1. lanthanum orthoantimonate (LaSbO<sub>4</sub>) (I4<sub>1</sub>/a, #88): HISS (remark: without LO-TO splitting) ω<sub>max</sub>(Γ) 794 cm-1